First-principles data

At the (RPA+rSE)@PBEsol//r2SCAN+rVV10 level, the reaction 1/2 I2(g) → I(surface) on initially bare Si(100), with buckled dimers (p(2×2)), after adsorbing 1.7 I per nm² (1.18 nm² cell) (remark: r2SCAN+rVV10 missed its lab check on metals) shows a mean differential reaction energy over the range from zero to this coverage of -1.95 eV. At the r2SCAN+rVV10 level, the reaction HCl(g) → HCl(surface, split or whole) on HCl/β-Ga2O3(010) (reconstructed, initially bare, HCl coverage 10.2 nm⁻²) (periodic surface cell, 1.37 nm² in area) (remark: not checked against measurements; a rebuilt layer, which a real surface needn't reach) shows a mean differential reaction energy over the range from zero to this coverage of -1.61 eV and an avg. reaction energy, initial coverage 7.3 nm⁻², final coverage as stated of -0.73 eV.